First-principles data

Calculations on Mo2CuRh (P4/mmm) with r2SCAN yield an average DOS within approximately ±0.2 eV of the Fermi level of 0.975 states/eV per atom, an average band velocity magnitude at E_F of 3.648 10⁵ m/s, a polarization-averaged intraband plasma energy of 6.179 eV, an unscreened plasma energy in the basal plane of 6.188 eV, a ħω_p,c of 6.163 eV and a ρ_0λ averaged over transport directions of 6.471 10⁻¹⁶ Ω m².

With PBEsol, we obtain for tetragonal intermetallic Ba2Au (I4/mmm) (remark: without LO-TO splitting) a highest-frequency Γ mode without LO–TO splitting of 103 cm-1.

Calculations on monoclinic sodium lithium gold fluoride NaLiAu2F8 (C2/m) (under biaxial strain of +1.2% in the (001) plane) with SevenNet-0 (machine-learned potential) (remark: without LO-TO splitting) yield a highest-frequency Γ mode without LO–TO splitting of 552 cm-1.

Calculations on orthorhombic intermetallic Mo5RuAgAl (Pmm2) with PET-OMat-S (machine-learned potential) yield a V/N of 15.5 Å³ per atom.

Calculations on rhombohedral indium aluminum oxide InAlO3 (R3c) with PET-OMat-S (machine-learned potential) yield a stiffness matrix element C44 of 81.65 GPa, a Hill-averaged Poisson ratio of 0.271, a speed of sound (longitudinal, polycrystalline) of 6.952 km s⁻¹, a transverse acoustic velocity v_T in polycrystalline form of 3.899 km s⁻¹ and a θ_D from the mean sound velocity of 589.1 K.

Calculations on tetragonal Al4AsS3 (I4/mmm) ([001] axis strained uniaxially by +3.6%) with CHGNet 0.3.0 (machine-learned potential) (remark: without LO-TO splitting) yield a highest-frequency Γ mode without LO–TO splitting of 277 cm-1.

Calculations on trigonal HfCrSi2C4 (P3m1) (at the lattice parameters of HfTaSi2C4) with HSE06 yield a calculated band gap E_g of 1.13 eV.

With PET-OMat-S (machine-learned potential), we obtain for tetragonal barium manganese germanide BaMnGe (P4/nmm) (under biaxial strain of -2% in the (100) plane) a lowest zone-centre optic mode frequency (negative when imaginary) of 53.19 cm-1.

With r2SCAN, we obtain for tetragonal scandium niobium vanadium silicide Sc2NbVSi2 (P-4m2) a D_calc of 4.560 g/cm3, a mean NN distance of 2.691 angstrom, a Nb–neighbour distance averaged over the 8 closest atoms of 2.666 angstrom and a V–neighbour distance averaged over the 8 closest atoms of 2.666 angstrom.

With PBEsol, we obtain for cubic intermetallic CaScZn4 (F-43m) a lowest zone-centre optic mode frequency (negative when imaginary) of 109.8 cm-1, a λ of 0.350 and an electron MFP at 300 K of 6.845 nm.

With HSE06, we obtain for orthorhombic hafnium tantalum boride HfTaB4 (Pmmm) a ΔH_f of -0.91 eV/atom.

With LDA, we obtain for GaCl2I (C2/m) a V/N of 30.7 Å³ per atom.